First-principles data

Compound  Space group  Theory  Calculated max. energy gap near E_F [eV]  Calculated HOMO-LUMO energy gap ΔE_HL [eV]
Ga7Te10  R32  DD-r2SCANH  1.698  1.698